Simulation summary

formula & case & theory & remark & result \\
\hline
amorphous oxide with a metal composition of In:Ga:Zn = 3:2:1 & In atom (bonded to 5 O; 3.50 Å from the defect) at an O vacancy (charge 0; the missing O was bonded to 3 In; nearest metals In at 1.9 Å, In at 1.9 Å, In at 2.5 Å, In at 3.0 Å and Ga at 3.4 Å) & HSE06 on r²SCAN geometries & such values missed their lab check, which had only other elements; a learned potential made the glass & ¹¹⁵In quadrupolar coupling constant C_Q 119 MHz \\
a-InGaO (In:Ga = 1:1) & In atom (bonded to 6 O; 2.91 Å from the defect) at interstitial H (charge +1; as a hydroxyl; nearest metals Ga at 2.5 Å, In at 2.6 Å, In at 2.9 Å, Ga at 3.1 Å and Ga at 3.2 Å) & LAK on r²SCAN geometries & such values missed their lab check, which had only other elements; a learned potential made the glass & ¹¹⁵In quadrupolar coupling constant C_Q -250 MHz \\
a-InGaO (In:Ga = 2:1) & In atom (bonded to 6 O; 3.86 Å from the defect) at an O vacancy holding one H (charge -1; as H on metal; the missing O was bonded to 1 In and 2 Ga; nearest metals Ga at 1.8 Å, Ga at 2.0 Å, In at 2.4 Å, Ga at 2.8 Å and In at 3.1 Å) & DFT-r2SCAN & such values missed their lab check, which had only other elements; a learned potential made the glass; it may ionize in a larger cell; metals trap two of the electrons, and in HSE06 such forms are almost never as stable as charge +1 & ¹¹⁵In quadrupolar coupling constant C_Q 170 MHz; electric-field-gradient (EFG) asymmetry η 0.87 \\
amorphous oxide with a metal composition of In:Ga:Zn = 2:1:3 & In atom (bonded to 6 O at 2.06 to 2.31 Å), quenched, defect-free, sample ID 6 & r²SCAN with semicore states & such values missed their lab check, which had only other elements; a learned potential made the glass & ¹¹⁵In quadrupolar coupling constant C_Q -172 MHz \\
a-InZnO (In:Zn = 1:3) & In atom (bonded to 5 O; 3.49 Å from the defect) at an O vacancy with one H 3.5 Å away (charge -1; as H on metal; the missing O was bonded to 1 In and 3 Zn; the metals nearest to the vacant site are Zn at 1.5 Å, Zn at 2.0 Å, Zn at 2.1 Å, In at 2.1 Å and In at 3.5 Å) & LAK on r²SCAN geometries & such values missed their lab check, which had only other elements; a learned potential made the glass; it may ionize in a larger cell; metals trap two of the electrons, and in HSE06 such forms are almost never as stable as charge +1 & ¹¹⁵In quadrupolar coupling constant C_Q -161 MHz \\
am-In$_2$O$_3$ & In atom (bonded to 5 O; 2.74 Å from the defect) at interstitial H (charge -1; as a hydroxyl; nearest metals In at 2.6 Å, In at 2.7 Å, In at 2.9 Å, In at 3.2 Å and In at 3.2 Å) & DFT-r2SCAN & such values missed their lab check, which had only other elements; a learned potential made the glass; metals trap two of the electrons, and in HSE06 such forms are almost never as stable as charge +1; includes a lasting rearrangement of the glass & ¹¹⁵In quadrupolar coupling constant C_Q -133 MHz; electric-field-gradient (EFG) asymmetry η 0.37 \\
amorphous oxide with a metal composition of In:Ga:Zn = 3:1:1 & In atom (neighbours O at 2.14, 2.15, 2.20, 2.20 and 2.31 Å; H at 1.89 Å; nearest metal Zn at 3.05 Å; 1.89 Å from the defect) at interstitial H (charge -1; as H on metal; nearest metals In at 1.9 Å, In at 2.2 Å, Ga at 2.8 Å, Zn at 2.9 Å and In at 2.9 Å) & DFT-r2SCAN & such values missed their lab check, which had only other elements; a learned potential made the glass; usually not the lowest form at this charge & ¹¹⁵In quadrupolar coupling constant C_Q 215 MHz; electric-field-gradient (EFG) asymmetry η 0.64 \\
amorphous In-Zn oxide (In:Zn = 2:1) & In atom (bonded to 6 O; to 5 O without the defect; 2.76 Å from the defect) at interstitial H (charge -1; as a hydroxyl; nearest metals In at 2.6 Å, In at 2.8 Å, In at 2.8 Å, In at 2.8 Å and In at 3.2 Å) & DFT-r2SCAN & such values missed their lab check, which had only other elements; a learned potential made the glass; it may ionize in a larger cell; metals trap two of the electrons, and in HSE06 such forms are almost never as stable as charge +1; includes a lasting rearrangement of the glass; the sign means little, as η is near 1 & ¹¹⁵In quadrupolar coupling constant C_Q -111 MHz; electric-field-gradient (EFG) asymmetry η 0.98 \\